According to DFT-LDA, Co3Sn2S2 [#166] (remark: doubtful: it includes the strain energy of another functional's geometry) has a formation enthalpy of -0.53 eV per atom.

According to PET-OMat-S (machine-learned potential), Hf8N5 [#115] has a formation enthalpy of -1.43 eV per atom.

At the r2SCAN meta-GGA level, ordered ReS0.5Se1.5 [#164] (remark: doubtful: it includes the strain energy of another functional's geometry) shows a formation enthalpy of -0.15 eV per atom.

At the r2SCAN meta-GGA level, Sc2InGaN4 [Fmmm] (remark: doubtful: it includes the strain energy of another functional's geometry) shows a formation enthalpy of -1.07 eV per atom.

At the MACE-MPA-0 (machine-learned potential) level, BaCaLuAsO6 [#129] shows a formation enthalpy of -2.74 eV per atom.

According to rSCAN, MgCdZn2Te4 [#6] (remark: doubtful: it includes the strain energy of another functional's geometry) has a formation enthalpy of -0.66 eV per atom.

According to DFT-LDA, PbSi7C8 [Pm] (remark: doubtful: it includes the strain energy of another functional's geometry) has a formation enthalpy of 0.05 eV per atom.

At the DFT-LDA level, ZrSnS4 [#156] (remark: doubtful: it includes the strain energy of another functional's geometry) shows a formation enthalpy of -1.10 eV per atom.

According to DFT-LDA, SnTiMoSe6 [#8] has a formation enthalpy of -0.61 eV per atom.

At the AM05 level, Hf2Zr2SnO10 [#166] (remark: doubtful: it includes the strain energy of another functional's geometry) shows a formation enthalpy of -3.08 eV per atom.

According to DFT (PBE), ordered Mg0.5Zn0.5O [#156] has a formation enthalpy of -2.05 eV per atom.

According to DFT (PBE), Ga5AlP6 [#156] has a formation enthalpy of -0.44 eV per atom.

At the vdW-DF-C09 level, Sr2MoReO6 [Fm-3m] (remark: doubtful: it includes the strain energy of another functional's geometry) shows a formation enthalpy of -2.54 eV per atom.

At the PET-MAD-S 1.6 (machine-learned potential) level, ZrSiGe2 [#160] shows a formation enthalpy of 0.25 eV per atom.

At the PET-OMat-S (machine-learned potential) level, In3Ga2Sb3As2 [#44] shows a formation enthalpy of -0.16 eV per atom.

At the PET-OMat-S (machine-learned potential) level, NaNbN2 [#166] shows a formation enthalpy of -0.77 eV per atom.

According to DFT (PBE), WMoS2Te2 [P-6m2] (remark: doubtful: it includes the strain energy of another functional's geometry) has a formation enthalpy of -0.42 eV per atom.

At the DFT (PBEsol) level, Co2NiIn [#139] shows a formation enthalpy of 0.13 eV per atom.

According to r2SCAN meta-GGA, GePS3 [Pc] (remark: doubtful: it includes the strain energy of another functional's geometry) has a formation enthalpy of -0.31 eV per atom.

Experiment gives H2NiO2 (P-3m1) a formation enthalpy of -529.7 kJ/mol (298 K). At the DFT-LDA level, H2NiO2 [#156] (remark: not the ground state; doubtful: it includes the strain energy of another functional's geometry) shows a formation enthalpy of -0.79 eV per atom.

According to DFT (PBE), ZrHf5C6 [#12] has a formation enthalpy of -1.00 eV per atom.

According to MACE-MPA-0 (machine-learned potential), PdAg4Cd2Zn [#166] has a formation enthalpy of -0.09 eV per atom.

According to PW91, HfZrSi2O8 [#119] (remark: doubtful: it includes the strain energy of another functional's geometry) has a formation enthalpy of -3.16 eV per atom.

At the PET-MAD-S 1.6 (machine-learned potential) level, ordered Sc0.8In0.2N [#166] shows a formation enthalpy of -1.77 eV per atom.